intermetallic CaScMg2Au4 (#166) | r²SCAN | electrons per atom (filled shells, Sc 3d): 2.0 | band centre from the Fermi level (filled shells, Sc 3d): -2.54 eV | electrons per atom (filled shells, Au 5d): 9.8 | band centre from the Fermi level (filled shells, Au 5d): -4.90 eV